According to HSE06, the (100) surface of Sr3Ga4 [Immm] (4.3 Å film) has a calculated band gap of 0.00 eV.

At the PBEsol level, Zr4TaN4 [I4/m] shows a bulk modulus K of 247 GPa.

According to rMS-RPBEl, the hexagonal TiPdGe (11-20) surface [P-6m2] (thickness t = 6.4 Å) (remark: doubtful: it includes the strain energy of another functional's geometry) has a surface energy γ of 1.73 J/m2.

According to r²SCAN+SOC, the point defect Te_{P} in hexagonal Ti2PBi [P63/mmc] (substituted fraction x = 1/8) (remark: doubtful: it includes the strain energy of another functional's geometry) has a ΔE_sub of 1.92 eV.

At the optB86b-vdW level, rhombohedral Sc2AsS [R-3m] shows an average DOS within approximately ±0.2 eV of the Fermi level of 0.398 states/eV per atom and a mean Fermi velocity ⟨v_F⟩ of 5.887 10⁵ m/s.

At the r2SCAN level, rhombohedral Co2Se3 (dicobalt triselenide) [R-3c] shows a second-order elastic constant C33 of 161.2 GPa, a second-order elastic constant C44 of 86.57 GPa, a polycrystalline Poisson's ratio ν (Hill average) of 0.251, a longitudinal wave speed c_L in a polycrystal of 5.458 km/s, a transverse wave speed c_T in a polycrystalline solid of 3.146 km/s and a Debye temperature from elastic constants of 408.4 K.

At the r2SCAN level, the stannite CuZn2InS4 (100) surface (thickness t = 8.1 Å) shows a surface energy γ of 1.08 J/m2.

At the HSE06 level, the point defect v_{Sc}⁰ in cubic ScRhZn4 [F-43m] (24 atoms per supercell) shows a calculated electronic gap between occupied and empty levels of 0.000 eV.

At the r2SCAN level, the tetragonal Pt8Ge (100) surface [I4/mmm] (thickness t = 12.4 Å) shows a surface energy γ of 1.56 J/m2.

At the SCAN level, a neutral In-on-As antisite (site 1 of 5) in In4Al2As5Sb [P3m1] (36-atom cell) (remark: doubtful: the moment doesn't fit the electron count, so bands are partly filled on this k-mesh) shows a net spin magnetization integrated over the cell of 1.111 Bohr magnetons and a max. atomic spin moment m_s of 0.141 Bohr magnetons.

According to r²SCAN+D3(BJ)+SOC, a neutral Bi vacancy in Ca2SnBi4 [I4/mmm] (28-atom cell, from the pure elements) (remark: doubtful: it includes the strain energy of another functional's geometry) has a formation enthalpy of 0.78 eV.

At the r2SCAN level, the point defect v_{B}⁰ in tetragonal Be4B (tetraberyllium boride) [P4/nmm] (40 atoms per supercell) shows a mean outward NN displacement Δr around the defect of 0.050 Å and a maximum host-atom displacement Δr_max of 0.143 Å.

At the PBEsol level, the point defect Zr_{Hf} (site 2 of 3) in rhombohedral Hf6C5 [R-3m] (substituted fraction x = 1/18) shows an average DOS within approximately ±0.4 eV of the Fermi level of 0.408 states/eV per atom.

At the SCAN level, the (100) facet of monoclinic NbAs2 (niobium diarsenide) [C2/m] (thickness t = 12.2 Å) (remark: doubtful: it includes the strain energy of another functional's geometry) shows a surface energy γ of 1.58 J/m2.

According to HSE06, the hexagonal Sc2FeCo3 (10-10) surface [P63/mmc] (thickness t = 4.2 Å) has a calculated band gap of 0.00 eV.

At the r2SCAN level, Sb substituting for Si in CaAlSi [I41md] (1 in 10) shows an average DOS within approximately ±0.4 eV of the Fermi level of 0.304 states/eV per atom.

At the r2SCAN level, KScRu2O6 [Imm2] shows a ΔH_f of -1.81 eV/atom.

At the PBEsol level, the (10-10) surface of Ag2CrO2 [P-3m1] (7.6 Å film) shows a surface energy γ of 1.17 J/m2.

At the MACE-MPA-0 (machine-learned potential) level, tetragonal TaIr3Si2 [P4/mmm] shows a bulk modulus K of 316 GPa.

According to r2SCAN, Hf3Co2Cu3 [P31m] has an average DOS within approximately ±0.4 eV of the Fermi level of 0.716 states/eV per atom.

At the PBEsol level, orthorhombic Ca2Pd3 [Cmce] shows an average DOS within approximately ±0.2 eV of the Fermi level of 0.311 states/eV per atom, a shear modulus (VRH average) of 29.49 GPa, a Young's modulus (Voigt–Reuss–Hill average) of 78.63 GPa, a polycrystalline Poisson's ratio ν (Hill average) of 0.333, a longitudinal wave speed c_L in a polycrystal of 4.278 km/s and a transverse wave speed c_T in a polycrystalline solid of 2.140 km/s.

At the mBEEF level, the tetragonal ZrPt7Ge2 (100) surface [I4/mmm] (thickness t = 4.0 Å) (remark: doubtful: it includes the strain energy of another functional's geometry) shows a surface energy γ of 1.89 J/m2.

According to r2SCAN, the point defect Y_{Gd} in orthorhombic GdLa3O [Cmmm] (substituted fraction x = 1/6) has a ΔE_sub of 0.01 eV.

At the PBEsol level, the monoclinic PdAu2Zn6 (100) surface [C2/m] (thickness t = 16.7 Å) shows a surface energy γ of 1.34 J/m2.

According to r2SCAN, the point defect v_{Zn}⁰ in tetragonal RhPt2Zn4 [I4/mmm] (28 atoms per supercell) has a mean outward NN displacement Δr around the defect of -0.034 Å and a maximum host-atom displacement Δr_max of 0.063 Å.

According to WC, the hexagonal BaAu3Bi3 (0001) surface [P63/m] (thickness t = 12.0 Å) has an average DOS within approximately ±0.2 eV of the Fermi level of 0.259 states/eV per atom.

According to PBEsol+DMFT, tetragonal Mn2FeSi [I4/mmm] has a maximum long-time d-shell magnetic moment in the paramagnetic phase of 2.952 Bohr magnetons and a largest instantaneous d-shell magnetic moment of 3.247 Bohr magnetons.

According to r²SCAN+SOC, a 2D sheet of rhombohedral GeTe (germanium(II) telluride) [R-3m] (3L) has a CBM depth below vacuum of 3.97 eV. In experiments on GeTe (R3m), the electron affinity is 4.2 eV (2e+20 carriers per cm³, from Al-Al2O3-GeTe junction, tunnelling).

At the r2SCAN level, the (001) surface of K3WS4 [I-43m] (11.4 Å film) (remark: doubtful) shows an average DOS within approximately ±0.2 eV of the Fermi level of 0.779 states/eV per atom.

According to HSE06, the point defect v_{N}⁰ (site 2 of 3) in monoclinic Ti8C3N4 [C2/m] (30 atoms per supercell) has an average DOS within approximately ±0.4 eV of the Fermi level of 0.373 states/eV per atom.

At the PBEsol level, the point defect W_{Mn} in Heusler Co2MnGa [Fm-3m] (substituted fraction x = 1/8) shows an average DOS within approximately ±0.4 eV of the Fermi level of 0.563 states/eV per atom, a spin polarisation near the Fermi level of 63.35 %, a net spin magnetization integrated over the cell of 31.23 Bohr magnetons and a max. atomic spin moment m_s of 2.777 Bohr magnetons.

According to HSE06, the point defect v_{Sc}⁰ (next to 3 S and 2 Se) in monoclinic Sc8Se3S4 [C2/m] (30 atoms per supercell) has an average DOS within approximately ±0.4 eV of the Fermi level of 0.369 states/eV per atom.